First-principles data

Calculations on Ra2YBiO6 (C2/m, #12) with r²SCAN (remark: doubtful) yield a mean electron effective mass of 0.40 m_e.

With LDA, we obtain for CsRbNaP (P63mc, #186) a mean electron effective mass of 0.15 m_e.

With r²SCAN, we obtain for BiGaO3 (Cm) a mean electron effective mass of 0.38 m_e.

Calculations on CrBr2Cl (P1, #1) with r²SCAN+rVV10 (remark: doubtful) yield a mean electron effective mass of 2.22 m_e.